Computed values

| crystal | symmetry | theory | K$_{0}$ [GPa] |
|---|---|---|---|
| HgZn2Se3 | I-4m2 | r2SCAN+rVV10 | 63 |
| MgZr2N3 | Pnma | r2SCAN | 230 |
| Ir2Pt3P10 | P21/c | r2SCAN | 198 |
| CuBe$_{4}$Al | F$\bar{4}$3m, cubic | r2SCAN | 132 |